Computed values

S incorporated on the Se sublattice in Mg2CdZnSe4 [No. 121] (1/16 substitution) was studied in r²SCAN, where its computed widest gap near the Fermi level equals 2.260 eV and its computed gap between filled and empty levels equals 2.260 eV.